Simulation summary

At the r²SCAN level, the (100) surface of NdNiGa2 [Cmmm] (ending in NdNiGa2 over NdNiGa2) shows an electron work function of 3.99 eV.
At the r²SCAN level, the (010) TaPt$_3$ surface [Pmmn] (terminated by a half-occupied layer of Pt over TaPt) shows an electron work function of 4.83 eV.
At the r²SCAN level, the (01$\bar{1}$2) Sm$_2$Co$_5$Ga$_2$ surface [R$\bar{3}$m] (terminated by Sm over 2 Co) shows an electron work function of 3.24 eV.
According to r²SCAN, the (101) MnPd$_5$S surface [P4/mmm] (terminated by a half-occupied layer of Pd over Pd and Pd) has an electron work function of 4.46 eV.
According to r²SCAN, the (10$\bar{1}$1) Fe$_3$Ni surface [R$\bar{3}$m] (terminated by 2 Fe over FeNi) has an electron work function of 3.98 eV.
According to r²SCAN, the (111) TiMnFeGe surface [F$\bar{4}$3m] (terminated by Mn over Ge) has an electron work function of 3.18 eV.
According to r²SCAN, the (0001) surface of La2Ni7 [R-3m] (ending in half a plane of Ni over La) has an electron work function of 2.73 eV.
According to r²SCAN, the (100) surface of Zr2Sn [Pnma] (ending in Zr over Zr and Sn) has an electron work function of 3.60 eV.
At the r²SCAN level, the (100) facet of YSi (yttrium monosilicide) [P2$_1$/m] (terminated by a half-occupied layer of Si over Y, YSi, Y, Si, Si, Y, a half-occupied layer of Si and Y$_2$Si) shows an electron work function of 2.97 eV.
According to r²SCAN, the (10$\bar{1}$0) facet of MoN$_2$ (molybdenum dinitride) [P$\bar{6}$m2] (terminated by 2 N over Mo) has an electron work function of 4.96 eV.
At the r²SCAN level, the (110) La$_2$Ir$_3$Ge$_5$ surface [Ibam] (terminated by a half-occupied layer of La over 2 Ge) shows an electron work function of 3.87 eV.
At the r²SCAN level, the (110) TiW$_4$B$_6$ surface [Cmmm] (terminated by a half-occupied layer of B over Ti) shows an electron work function of 4.38 eV.
At the r²SCAN level, the (11$\bar{2}$0) Rh$_3$ZnIn$_3$ surface [R$\bar{3}$m] (terminated by Rh$_2$In$_2$ over RhZnIn) shows an electron work function of 4.53 eV.
According to r²SCAN, the (100) CsCl-type YbPd surface (terminated by a half-occupied layer of Pd over Yb) has an electron work function of 3.84 eV.
At the r²SCAN level, the (011) surface of Sr4Cu3Mn2O4S4 [Ibam] (ending in Mn over S) shows an electron work function of 3.67 eV.
At the r²SCAN level, the (101) LaCo$_2$Ge$_2$ surface [I4/mmm] (terminated by a half-occupied layer of La over Co) shows an electron work function of 2.88 eV.
At the r²SCAN level, the (101) Fe$_4$AgAl$_5$ surface [P4/mmm] (terminated by Fe over Al) shows an electron work function of 4.05 eV.
According to r²SCAN, the (100) surface of VMn [Pm-3m] (ending in Mn over V) has an electron work function of 3.81 eV.
According to r²SCAN, the (10-12) surface of YAuSi [P63/mmc] (ending in AuSi over 2 Y) has an electron work function of 3.98 eV.
According to r²SCAN, the (10-11) surface of Ba3Ru2IrO9 [R-3m] (ending in Ba over O) has an electron work function of 3.54 eV.
According to r²SCAN, the (001) CuAg$_5$ surface [P4/mmm] (terminated by Ag over Ag, Ag and Cu) has an electron work function of 4.24 eV.
At the r²SCAN level, the (103) Li$_2$LaTa$_2$O$_7$ surface [I4/mmm] (terminated by a half-occupied layer of O over O and Li) shows an electron work function of 2.73 eV.
According to r²SCAN, the (001) Cr$_5$B$_3$ surface [I4/mcm] (terminated by 2 Cr over CrB$_2$) has an electron work function of 4.29 eV. In the lab, Cr5B3 (I4/mcm) shows a work function of 2.72 eV (thermionic emission).
According to r²SCAN, the (111) Cu$_3$AsS$_4$ surface [P$\bar{4}$3m] (terminated by 4 S over Cu$_3$As) has an electron work function of 5.97 eV.